Computed values

Formula  Space group  Method  Lattice constant a [Å]  Lattice constant b [Å]  Lattice constant c [Å]  Β of the conventional cell [°]
Ca3CoIrO6  C2/c  PBE+U  9.125  9.184  6.507  90.90